the strontium magnesium titanium oxide Sr4MgTi3O10 (space group I4/mmm) was studied in MACE-MPA-0 (machine-learned potential), where its atomic volume equals 13.4 Å3/atom.
the lead scandium tantalum sulfide Pb2ScTaS6 (space group Pmna) was studied in DFT-PBE, where its formation energy per atom equals -0.94 eV per atom.
ordered In0.25Ga0.75Te (space group P3m1) was studied in PET-MAD-S 1.6+D3(BJ) (machine-learned potential), where its C44 equals 10.10 GPa and its ν_VRH equals 0.228.
the scandium copper sulfide Sc2CuS4 (space group I4/mmm) was studied in DFT-PBEsol, where its density equals 3.689 g/cc, its mean nearest-neighbour distance equals 2.316 Å, its unit-cell edge length a equals 4.315 Å, its lattice parameter c equals 13.62 Å and its average Sc-site bond length (9 nearest neighbors) equals 2.918 Å.